Simulation summary

| crystal | space group | theory | excess of the least direct gap over the band gap by HSE06 with spin-orbit coupling [eV] | narrowing of HSE06's band gap by spin-orbit coupling [eV] |
|---|---|---|---|---|
| Na3Bi(BO3)2 | P2_1/c, monoclinic | HSE06 with spin-orbit coupling | 0.00 | 0.72 |
| Cd3TeI4 | I-4m2 | HSE06 with spin-orbit coupling | 0.00 | 0.31 |
| CuGa4As3Te2 | I-4m2 | HSE06 with spin-orbit coupling | 0.00 | 0.17 |
| beryllium telluride (BeTe) | P6_3mc, hexagonal | HSE06 with spin-orbit coupling | 0.83 | 0.32 |
| ZnBe4Te5 | I-4, tetragonal | HSE06 with spin-orbit coupling | 0.77 | 0.31 |
| YAuTe2 | Cm, monoclinic | HSE06 with spin-orbit coupling | 0.23 | 0.14 |
| CsTh2As2P | P6_3mc, hexagonal | HSE06 with spin-orbit coupling | 0.13 | 0.12 |
| Ga4Al5Sb9 | P3m1, trigonal | HSE06 with spin-orbit coupling | 0.00 | 0.24 |
| Mg3N6Te2 | C2/m, monoclinic | HSE06 with spin-orbit coupling | 0.15 | -0.01 |
| InSe3 | P1, triclinic | HSE06 with spin-orbit coupling | 0.09 | 0.07 |
| stannite Cu2CdSiTe4 | - | HSE06 with spin-orbit coupling | 0.03 | 0.22 |
| ordered HgSn0.5Si0.5P2 | I-4, tetragonal | HSE06 with spin-orbit coupling | 0.00 | 0.01 |
| TaI2Cl2 | Immm, orthorhombic | HSE06 with spin-orbit coupling | 0.00 | 0.07 |
| Li2Cu2SiTe3Se | Pnma | HSE06 with spin-orbit coupling | 0.24 | 0.17 |
| Cu2MgTiTe4 | P-42m, tetragonal | HSE06 with spin-orbit coupling | 0.23 | 0.04 |
| AgCu3I4 | P-43m, cubic | HSE06 with spin-orbit coupling | 0.00 | 0.23 |